Computed values

compound  space group  case  theory  result
Lu2TeO6  P321  -  r²SCAN+rVV10  volume per atom 12.9 A^3/atom
Rb2TlSbI6  R3  -  r2SCAN meta-GGA  volume per atom 48.6 A^3/atom
FeRuO4  I41md  -  r²SCAN+U  volumetric mass density 5.81 g/cm^3; energy relative to competing phases -15 meV per atom
Zr6Rh2Ga  I4/mcm  no spin  r2SCAN meta-GGA  volume per atom 19.8 A^3/atom